DFT results

At the DFT-PBEsol level, a single Co adatom on Cu(100) with Si in a quarter of its top layer (remark: the same calculation in r2SCAN+rVV10 missed its lab check on metal adatoms; the adatom is metastable, as it's lower once it enters or rearranges the surface; the added element's arrangement is assumed) shows an adsorption energy from the free atom (negative if bound) of -4.047 eV.
At the r2SCAN+rVV10 level, a lone Ru adatom on Ru(0001) capped with one pseudomorphic Co monolayer (remark: this method missed its lab check on metal adatoms; a lower site may have been missed; the adatom is metastable, as it's lower once it enters or rearranges the surface; it's partly embedded in the top layer; functionals disagree on its spin; the added element's arrangement is assumed) shows an adsorption energy from the free atom (negative if bound) of -5.382 eV.
According to DFT-PBEsol, a single W adatom on one layer of pseudomorphic Ag on W(110) (remark: the same calculation in r2SCAN+rVV10 missed its lab check on metal adatoms; the clean slab's structure differs between functionals; the added element's arrangement is assumed) has an adsorption energy from the free atom (negative if bound) of -3.408 eV.